Calculated properties

one Si atom on free-standing graphene with a 21.8° tilt boundary of pentagons and heptagons, at the transition state for permeation; r2SCAN+rVV10 (remark: bonds of the sheet break open); harmonic frequency of the adsorbate's highest mode (frozen substrate) 657 1/cm; 2nd highest guest harmonic frequency in the rigid-sheet approximation 490 1/cm; 3rd highest harmonic normal-mode frequency of the guest with all host atoms frozen 325 1/cm
one Br atom on free-standing graphene with an O-substituted divacancy (4 rim atoms replaced), at the transition state for permeation; r2SCAN+rVV10 (remark: bonds of the sheet break open; within the noise); 3rd highest harmonic normal-mode frequency of the guest with all host atoms frozen 26 1/cm
one C atom on free-standing graphene with an N-substituted divacancy (4 rim atoms replaced), at the transition state for permeation; r2SCAN+rVV10 (remark: changing places with one of the sheet's atoms may be far easier); harmonic frequency of the adsorbate's highest mode (frozen substrate) 1048 1/cm; 2nd highest guest harmonic frequency in the rigid-sheet approximation 821 1/cm; 3rd highest harmonic normal-mode frequency of the guest with all host atoms frozen 134 1/cm
single F atom on free-standing nanoporous graphene (one hexagon of six C atoms removed, 6 pore-edge atoms substituted by N), at the transition state for permeation; r2SCAN+rVV10; harmonic frequency of the adsorbate's highest mode (frozen substrate) 177 1/cm